Computed values

Within r2SCAN on r2SCAN+rVV10 geometries, a surface N atom (bonded to 2 Si, and to Si of the adsorbate; 0.2 Å below the adsorbate-free surface's top heavy atom) beside reacted SiH3(NiPr2) (split into C6H14NSi (on N and Si), H (on Si) and 2 × H (on N)) on beta-Si<sub>3</sub>N<sub>4</sub> (0001) (clean surface) (coverage 0.67 per nm²) (remark: the surface is metastable, as it has a lower form; other products may be lower) is found to have a ground-state q<sub>Bader</sub>(N) of -2.31 e and a Q<sub>Bader</sub> of N (final state, incl. core-hole charge) of -1.73 e.
Sc on Al's site next to Si on Al's site in wurtzite AlN (P63mc) (charge +1) was studied in r2SCAN, where its Bader charge on a single N atom at 3.4 Å from the defect centre equals -2.40 e, its avg. Bader charge (2 Al sites, 3.5 Å from defect center) equals 2.40 e, its Bader charge on a single N atom at 3.5 Å from the defect centre equals -2.25 e, its avg. Bader charge (4 Al sites, 4.1 Å from defect center) equals 2.40 e and its Bader charge on a single Al atom at 4.6 Å from the defect centre equals 2.40 e.